Q: What does r²SCAN give for the Σ13 (431)[-111] symmetric tilt grain boundary in diamond-cubic Ge (remark: from thin grains and few k-points, so it can be tenths of an eV off)?
A: The E_HO − E_VBM(bulk) is -0.07 eV and the lowest unoccupied level measured from the bulk CBM is 0.10 eV.